In-Ga-Zn oxide (amorphous, 2:1:3 metal atomic ratio), 24 In atoms, defect-free quenched configuration #1 by r²SCAN (remark: not checked against measurements; a learned potential made the glass) → mean initial-state In 1s binding-energy shift (of the 5 bonded to 5 O, relative to the mean of all) 0.13 eV, mean initial-state In 1s binding-energy shift (of the 18 bonded to 6 O, relative to the mean of all) -0.02 eV
amorphous InGaZnO4 with a low mass density of 4.75 g cm⁻³, 24 In atoms, defect-free quenched configuration #2 by r²SCAN (remark: not checked against measurements; a learned potential made the glass) → mean initial-state In 1s binding-energy shift (of the 4 bonded to 4 O, relative to the mean of all) 0.11 eV, mean initial-state In 1s binding-energy shift (of the 15 bonded to 5 O, relative to the mean of all) -0.01 eV, mean initial-state In 1s binding-energy shift (of the 5 bonded to 6 O, relative to the mean of all) -0.05 eV
amorphous In-Zn oxide (In:Zn = 5:1), 60 In atoms, defect-free, quenched sample 2 by r²SCAN (remark: not checked against measurements; a learned potential made the glass) → mean initial-state In 1s binding-energy shift (of the 31 bonded to 5 O, relative to the mean of all) 0.06 eV, mean initial-state In 1s binding-energy shift (of the 28 bonded to 6 O, relative to the mean of all) -0.06 eV
In-Ga-Zn oxide (amorphous, 1:3:6 metal atomic ratio), 7 In atoms, defect-free quenched configuration #2 by r²SCAN (remark: not checked against measurements; a learned potential made the glass) → mean initial-state In 1s binding-energy shift (of the 3 bonded to 5 O, relative to the mean of all) 0.15 eV, mean initial-state In 1s binding-energy shift (of the 4 bonded to 6 O, relative to the mean of all) -0.11 eV
a-InZnO (In:Zn = 1:1), 36 In atoms, defect-free quenched configuration #4 by r²SCAN (remark: not checked against measurements; a learned potential made the glass) → mean initial-state In 1s binding-energy shift (of the 13 bonded to 5 O, relative to the mean of all) 0.17 eV, mean initial-state In 1s binding-energy shift (of the 23 bonded to 6 O, relative to the mean of all) -0.10 eV
a-InZnO (In:Zn = 2:1), 48 In atoms, defect-free quenched configuration #2 by r²SCAN (remark: not checked against measurements; a learned potential made the glass) → mean initial-state In 1s binding-energy shift (of the 20 bonded to 5 O, relative to the mean of all) 0.04 eV, mean initial-state In 1s binding-energy shift (of the 27 bonded to 6 O, relative to the mean of all) -0.04 eV
amorphous In-Ga-Zn oxide (In:Ga:Zn = 2:1:1), 36 In atoms, defect-free, quenched sample 5 by r²SCAN (remark: not checked against measurements; a learned potential made the glass) → mean initial-state In 1s binding-energy shift (of the 4 bonded to 4 O, relative to the mean of all) 0.26 eV, mean initial-state In 1s binding-energy shift (of the 17 bonded to 5 O, relative to the mean of all) 0.03 eV, mean initial-state In 1s binding-energy shift (of the 15 bonded to 6 O, relative to the mean of all) -0.10 eV
In-Ga-Zn oxide (amorphous, 10:1:1 metal atomic ratio), 60 In atoms, defect-free quenched configuration #1 by r²SCAN (remark: not checked against measurements; a learned potential made the glass) → mean initial-state In 1s binding-energy shift (of the 30 bonded to 5 O, relative to the mean of all) 0.12 eV, mean initial-state In 1s binding-energy shift (of the 29 bonded to 6 O, relative to the mean of all) -0.13 eV